DFT (LDA) gives NiAs-type VP [P63/mmc] (remark: doubtful) an avg. Fermi velocity vF of 2.499 10⁵ m/s.
LDA+SOC gives AuPd2In [P-3m1, no. 164] (in the AuAg2In lattice) (remark: doubtful) an avg. Fermi velocity vF of 5.399 10⁵ m/s.
DFT (LDA) gives Ir3Rh [P-6m2, no. 187] (remark: doubtful) an avg. Fermi velocity vF of 4.716 10⁵ m/s.
DFT-r2SCAN predicts that Au2CuIn [P3m1, no. 156] has an avg. Fermi velocity vF of 10.02 10⁵ m/s.